Simulation summary

[r²SCAN with HSE06 band edges] Zn2SnO4 [P4122], interstitial Co, in the growth that favours it most, with chemical potentials relative to the elements of 0 eV for Co (remark: a lower state may be missing; not checked against measurements): ΔE_f(q = +1) with the Fermi energy at the VBM = -0.04 eV
[HSE06] HfZrO4 [P21], Rh on Zr's site, an ordered alloy, with the pure elements as reservoirs (remark: an unsure finite-size correction; a hybrid suits this metal reservoir poorly; not checked against measurements): ΔE_f(q = -5) with the Fermi energy at the VBM = 29.24 eV
[r²SCAN with HSE06 band edges] zircon (ZrSiO4), Ta in an interstitial position (Ta_i), dopant-favourable growth limit, μ_Ta − μ_Ta(elemental) = -0.46 eV (remark: a lower state may be missing; an unsure finite-size correction; not checked against measurements): ΔE_f(q = +5) with the Fermi energy at the VBM = -10.29 eV, ΔE_f(q = +4) with the Fermi energy at the VBM = -7.82 eV, ΔE_f(q = +3) with the Fermi energy at the VBM = -4.99 eV, ΔE_f(q = -5) with the Fermi energy at the VBM = 38.79 eV, defect formation energy at mid-gap = 4.68 eV
[r²SCAN with HSE06 band edges] cubic ordered In0.25Al0.75As [P-43m], Sr incorporated on the In sublattice (Sr_In), ordered alloy, at the chemical-potential limit that minimizes the defect formation energy, μ_Sr = -2.57 eV and μ_In = -0.67 eV referenced to the elements (remark: not checked against measurements): ΔE_f(q = -1) with the Fermi energy at the VBM = 3.48 eV, defect formation energy at mid-gap = 2.41 eV
[HSE06] orthorhombic Si2CN4 [Aea2], Ni in an interstitial position (Ni_i), atoms exchanged with reservoirs of the pure elements (remark: a lower state may be missing; a hybrid suits this metal reservoir poorly; not checked against measurements): ΔE_f(q = -2) with the Fermi energy at the VBM = 10.62 eV, ΔE_f(q = -3) with the Fermi energy at the VBM = 15.79 eV
[r²SCAN with HSE06 band edges] hexagonal InN, K in an interstitial position (K_i), μ_K = -1.32 eV referenced to elemental K (remark: an unsure finite-size correction; a lower state may be missing; not checked against measurements): ΔE_f(q = +1) with the Fermi energy at the VBM = 3.77 eV, defect formation energy at mid-gap = 4.11 eV
[r²SCAN with HSE06 band edges] cubic ordered Ga0.75Al0.25P [P-43m], K incorporated on the Ga sublattice (K_Ga), ordered alloy, at the chemical-potential limit that minimizes the defect formation energy, μ_K = -0.84 eV and μ_Ga = -0.66 eV referenced to the elements (remark: not converged with the cell's size; the defect may not keep this charge in a larger cell; not checked against measurements): ΔE_f(q = +3) with the Fermi energy at the VBM = 4.87 eV
[r²SCAN with HSE06 band edges] orthorhombic PbZrO3, Re incorporated on the Pb sublattice (Re_Pb), 4h site with 8 bonds to O averaging 2.73 Å, at the point in the growth window where the defect forms most readily, element-referenced μ(Re) = 0 eV and μ(Pb) = -0.02 eV (remark: not checked against measurements): ΔE_f(q = -2) with the Fermi energy at the VBM = 9.38 eV, ΔE_f(q = -3) with the Fermi energy at the VBM = 12.41 eV, defect formation energy at mid-gap = 2.27 eV
[HSE06] rhombohedral Bi3SbTe6 [R-3m], B incorporated on the Te sublattice (B_Te), ordered-alloy cell, site 3a, Bi coordination number 6, mean distance to these Bi atoms 3.26 Å, with elemental reference states as the atomic chemical potentials (remark: not checked against measurements): ΔE_f(q = +1) with the Fermi energy at the VBM = 3.60 eV, ΔE_f(q = -3) with the Fermi energy at the VBM = 5.23 eV
[HSE06] cubic CaF2 [Fm-3m], Ag in an interstitial position (Ag_i), atoms exchanged with reservoirs of the pure elements (remark: a lower state may be missing; the guest may have taken a host atom's site; not checked against measurements): ΔE_f(q = -1) with the Fermi energy at the VBM = 13.52 eV
[r²SCAN with HSE06 band edges] cubic ordered Ga0.25Al0.75P [P-43m], I incorporated on the P sublattice (I_P), ordered alloy, at the chemical-potential limit that minimizes the defect formation energy, μ_I = -1.06 eV and μ_P = -1.05 eV referenced to the elements (remark: not converged with the cell's size; not checked against measurements): ΔE_f(q = +2) with the Fermi energy at the VBM = -0.25 eV, ΔE_f(q = +1) with the Fermi energy at the VBM = 1.68 eV, ΔE_f(q = 0) with the Fermi energy at the VBM = 3.37 eV, defect formation energy at mid-gap = 2.06 eV
[r²SCAN+rVV10 with HSE06 band edges] rock-salt PbSe [Fm-3m], N on Se's site, in the growth that favours it most, with chemical potentials relative to the elements of -1.03 eV for N and -1.33 eV for Se (remark: not checked against measurements): ΔE_f(q = -1) with the Fermi energy at the VBM = 3.50 eV, defect formation energy at mid-gap = 3.14 eV
[HSE06] orthorhombic Sb2Se3 [Pnma], interstitial Mo, with the pure elements as reservoirs (remark: a lower state may be missing; a hybrid suits this metal reservoir poorly; not checked against measurements): ΔE_f(q = -4) with the Fermi energy at the VBM = 6.31 eV
[r²SCAN with HSE06 band edges] ζ-Nb2O5, Co in an interstitial position (Co_i), dopant-favourable growth limit, μ_Co − μ_Co(elemental) = 0 eV (remark: a lower state may be missing; not converged with the cell's size; an unsure finite-size correction; not checked against measurements): ΔE_f(q = +6) with the Fermi energy at the VBM = -9.94 eV
[r²SCAN+rVV10 with HSE06 band edges] hexagonal CdS, K incorporated on the Cd sublattice (K_Cd), Δμ_K = 0 eV, Δμ_Cd = 0 eV, relative to the elemental phases (remark: not converged with the cell's size; not checked against measurements): ΔE_f(q = +1) with the Fermi energy at the VBM = 0.96 eV, ΔE_f(q = -1) with the Fermi energy at the VBM = 1.82 eV, defect formation energy at mid-gap = 0.71 eV
[r²SCAN with HSE06 band edges] luzonite-type Ga0.75Al0.25As, N in an interstitial position (N_i), chemically ordered alloy, growth conditions giving the lowest formation energy, Δμ(N) = -2.01 eV with respect to elemental N (remark: a lower state may be missing; the defect may not keep this charge in a larger cell; not checked against measurements): ΔE_f(q = +3) with the Fermi energy at the VBM = 5.22 eV, ΔE_f(q = +2) with the Fermi energy at the VBM = 4.40 eV